First-principles data

Compound & Symmetry & Method & Remark & Energy of mixing from Rb2Sb2SSe3 and Rb2Sb2STe3 in the P1 structure [meV/atom] \\
\hline
Rb2Sb2STe2Se & P1 & GGA-PBEsol & doubtful: the cell and its end members may not have kept one structure & 13.30 \\